Calculated properties

Compound & Space group & Method & Result \\
\hline
Sr2PdGa4Ge3 & P-4m2 & r²SCAN & field gradient Vzz (Sr) -2.13 ×10²¹ V/m²; field gradient's asymmetry (Sr) 0.86; quadrupole coupling size (Sr) 15.7 MHz; highest NQR line (Sr) 2.45 MHz; field gradient Vzz (Pd) -5.18 ×10²¹ V/m²; field gradient's asymmetry (Pd) 0.00 \\
Pd2CuGa8 & C2/m & r²SCAN & states at the Fermi level 0.23 per eV per atom \\